DFT results

| Compound | Space group | Method | Crystal density [g cm⁻³] | Formation energy with respect to competing phases [meV/atom] | Cohesive energy per atom [eV/atom] |
|---|---|---|---|---|---|
| Al2VS4 | P-3m1 | r²SCAN+rVV10 | 2.77 | 15 | 4.80 |